Computed values

When Sc2TaNbO8 in P2 is calculated with DFT (PBE) (remark: doubtful), the directional harmonic mean hole mass ⟨1/m_h*⟩⁻¹ is 2.469 m_e.

We ran PET-OMAD-S (machine-learned potential) on In5GaAl3Sb3As6 in P31m and found that its B_0 is 53 GPa.

When AlInPAs in I212121 is calculated with DFT (PBEsol), the V/N is 24.4 Å³ per atom.

We ran DFT-LDA on an isolated sheet of 1T-hafnium disulfide in P-3m1 (3-layer stack) and found that its electron affinity is 5.53 eV.

When a (11-20) film of NaCrSe2 (about 8 Å thick (on the ordered crystal's own axes), with Hg for the outermost Na) is calculated with PBEsol+U, the magnetization M is 0.62 μ_B/atom.

We ran r2SCAN meta-GGA on a bcc molybdenum(110) slab (13.4 Å thick layer) (remark: doubtful: it includes the strain energy of another functional's geometry) and found that its E_surf is 3.04 J/m². In experiments on Mo (Im-3m), the mean surface energy is 1.96 J/m² (solid-vapor, at the melting point).

We ran DFT (PBE) on Cs8BaPbBr12 in R-3 and found that its maximum phonon frequency at Γ (simulation cell) is 119.4 cm^-1, its energy of mixing ΔE_mix (reference states: Cs4PbBr6 and Cs4BaBr6, both in space group R-3c) is 0.159 meV per atom, its isotropic shear modulus μ (Hill approximation) is 4.94 GPa, its VRH Young's modulus is 12.66 GPa, its ν_H is 0.282 and its polycrystalline longitudinal sound velocity is 2.059 km s⁻¹.

When an isolated sheet of AlIn2Se2S is calculated with SCAN (remark: doubtful), the ionisation energy is 6.20 eV.

We ran MACE-MPA-0+D3(BJ) (machine-learned potential) on Zn2SnSiO6 in R3 and found that its V/N is 10.0 Å³ per atom.

We ran DFT (PBE) on a magnesium atom occupying a gallium lattice site in ScGaN2 in R-3m (site fraction 1/7) and found that its ΔE_sub is -0.64 eV.

We ran MS2 on a bismuth atom occupying a selenium lattice site in Mg4SSeTe2 in Pm (site fraction 1/4) (remark: doubtful: it includes the strain energy of another functional's geometry) and found that its ΔE_sub is 3.56 eV.

When a BaAl2P2(11-20) slab in P63/mmc (7.9 Å thick layer) is calculated with DFT (PBE), the electron affinity is 2.70 eV.

We ran DFT (PBEsol) on the (110) surface of PbBi in P4/mmm (10.0 Å film) (remark: doubtful: the k-mesh, or the interpolation on it, may be too coarse) and found that its average DOS within approximately ±0.2 eV of the Fermi level is 0.626 states/eV per atom.

We ran DFT (PBEsol) on Co3Pd2 in C2/m and found that its magnetization M is 1.19 μ_B/atom.

When a MoFe2B4(001) slab in Immm (6.3 Å thick layer) is calculated with DFT (PBEsol), the work function φ is 4.65 eV.

We ran DFT (PBEsol) on a VFe(110) slab in Pm-3m (4.0 Å thick layer) and found that its average DOS within approximately ±0.2 eV of the Fermi level is 0.927 states/eV per atom and its max. atomic spin moment m_s is 0.238 μB.

When Ru2CoNiAl4 in Cmmm is calculated with DFT (PBEsol), the average DOS within approximately ±0.4 eV of the Fermi level is 0.510 states/eV per atom, the isotropic shear modulus μ (Hill approximation) is 113.0 GPa, the VRH Young's modulus is 284.7 GPa and the ν_H is 0.260.

We ran PW91 on a sheet of 1T-CrTe2 in P-3m1 (2 layers) and found that its calculated energy band gap is 0.00 eV.

When a hafnium atom occupying a titanium lattice site in Zr3TiN4 in Pm-3m (site fraction 1/4) is calculated with DFT (PBE), the a is 4.541 angstrom, the mean dopant-site bond length (CN = 6) is 2.267 angstrom and the change in cell volume per atom is 1.002 %.

When Cd substituting for Mg (site 2 of 3) in Mg3Zn5O8 in Imm2 (1 in 6) is calculated with PBE+D3(BJ), the ΔE_sub is 3.54 eV.

We ran DFT (PBEsol) on a neutral vacancy on the lithium sublattice (site 1 of 2) in lithium peroxide in P-62m (36 atoms per supercell) and found that its average outward relaxation of the first-neighbor shell around the defect is 0.063 angstrom and its maximum atomic displacement in the host lattice is 0.162 angstrom.

When a HgZnTe2(11-20) slab in R3m (4.4 Å thick layer) is calculated with HSEsol, the ionisation energy is 5.75 eV.

When a V3B2(100) slab in P4/mbm (8.6 Å thick layer) is calculated with r2SCAN meta-GGA (remark: doubtful: it includes the strain energy of another functional's geometry), the E_surf is 4.14 J/m².

We ran MACE-MPA-0 (machine-learned potential) on MgInAl10 in C2/m and found that its enthalpy of formation is 0.06 eV atom⁻¹.

When a Ba2PCl(11-20) slab in R-3m (9.2 Å thick layer) is calculated with HSE06@PBE, the ionisation energy is 3.43 eV.

We ran DFT (PBEsol) on Ru7Au in C2/c (pair in the middle configuration) and found that its shortest Au–Au distance is 3.777 angstrom.

We ran DFT (PBEsol) on distrontium cuprate in Immm (remark: doubtful: it includes the strain energy of another functional's geometry) and found that its enthalpy of formation is -2.17 eV atom⁻¹.

We ran SCAN on a neutral vacancy on the oxygen sublattice in a sheet of lithium hydroxide (24 atoms per supercell) (remark: doubtful) and found that its ionisation energy is 5.21 eV.

We ran MACE-MPA-0 (machine-learned potential) on Ga2CO in P3m1 and found that its enthalpy of formation is -0.51 eV atom⁻¹.

When GeSi2N4 in P21/m is calculated with DFT (PBEsol), the V/N is 11.2 Å³ per atom.

We ran r2SCAN meta-GGA on Tl2AlInSe4 in I-42m and found that its V/N is 27.8 Å³ per atom.

When a Ga4AlPAs4(100) slab in Imm2 (8.0 Å thick layer) is calculated with DFT (PBEsol) (remark: doubtful: the k-points may have missed a band edge, or a crossing of bands), the electron affinity is 4.14 eV.